DFT results

rev-vdW-DF2 predicts that CH₃CH(CH₂)NCHCNCCH₂/δ-Ni₂Si(100) (Ni-terminated, axes b < a < c) has a minimum adsorbate–surface C–Ni distance of 1.93 Å, a minimum adsorbate–surface N–Ni distance of 1.94 Å, a longest intra-adsorbate C-C bond length of 1.53 Å and a longest intra-adsorbate C-N bond length of 1.47 Å.